Computed values

When a Si dangling bond (backed by three Si, a centre of the Pb family) with B in place of the Si near the interface of structural model 3 of the Si(001)/SiO₂ interface (0.9 Å from interface 1 on the Si side) is calculated with HISS (remark: one site in one model; the same calculation in HSE06 missed its lab check), the thermodynamic charge-state transition energy (0/-1) from the top of the silicon valence band is 1.36 eV.

When near-interface V_O in a HfO₂/SiO₂/Si(001) heterostructure (in HfO₂ (amorphous), distance 2.7 Å to the first SiO₂–HfO₂ boundary, interface 2, site with 3-fold hafnium coordination) is calculated with HSE06 (remark: one site in one model; a lower structure may be missing; this method missed its lab check), the thermodynamic charge-state transition energy (+2/+1) from the top of the silicon valence band is 0.68 eV, the separation of the Si conduction-band bottom from the +2/+1 charge-state transition level, E_CBM − ε is 0.44 eV, the +2/+1 trap level above the valence band edge of amorphous SiO₂ is 4.19 eV, the Ec − E(+2/+1), amorphous SiO₂ is 3.29 eV, the +2/+1 trap level above the valence band edge of amorphous HfO₂ is 3.87 eV and the Ec − E(+2/+1), amorphous HfO₂ is 1.68 eV.

We ran r2SCAN on a Si dangling bond (backed by two Si and one O) with P in place of the Si near the interface of HfO2 on Si(001) (depth 0.5 Å in the Si, upper (001) face against HfO₂, interface 1) (remark: one site in one model; one charge is only metastable; the same calculation in HSE06 missed its lab check) and found that its thermodynamic charge-state transition energy (0/-1) from the top of the silicon valence band is 0.84 eV.

When a Si vacancy defect near the (001) Si/Si₃N₄ interface (site with 4 bonded Si neighbours, 5.5 Å into Si from interface 2) is calculated with HSE06 (remark: one site in one model; one charge is only metastable; this method missed its lab check), the thermodynamic charge-state transition energy (-1/-2) from the top of the silicon valence band is 1.30 eV, the separation of the Si conduction-band bottom from the -1/-2 charge-state transition level, E_CBM − ε is -0.18 eV, the -1/-2 trap level above the valence band edge of amorphous Si₃N₄ is 2.70 eV and the Ec − E(-1/-2), amorphous Si₃N₄ is 1.75 eV.

When an O vacancy with added 2 H near the interface of Si4O5N2 on Si(001) (distance from interface 1 into the amorphous Si₄O₅N₂: 0.3 Å) is calculated with r2SCAN (remark: one site in one model; one charge is only metastable; the passivant doesn't stay bonded at the defect; the same calculation in HSE06 missed its lab check), the thermodynamic charge-state transition energy (+2/+1) from the top of the silicon valence band is -0.07 eV, the thermodynamic charge-state transition energy (+2/0) from the top of the silicon valence band is -0.95 eV and the thermodynamic charge-state transition energy (+1/0) from the top of the silicon valence band is -1.82 eV.

We ran TASK on interstitial H near the interface of Si2N2O on Si(001) (4.3 Å into the amorphous Si2N2O from interface 2, bonded to 1 N at charge +1, bonded to 2 Si at charge -1) (remark: one site in one model; its depth differs with its charge; the same calculation in HSE06 missed its lab check) and found that its thermodynamic charge-state transition energy (+1/-1) from the top of the silicon valence band is 0.83 eV.